Simulation summary

Calculations on aluminium monoxycarbide (Al2CO) (space group #26) with DFT-r2SCAN yield a density of 3.07 g/cm³, an energy above competing phases of 74 meV/atom and a cohesive energy of 5.84 eV/atom. Experiment gives Al2CO (wurtzite, P63mc) a density of 3.09 g/cm³ (X-ray density).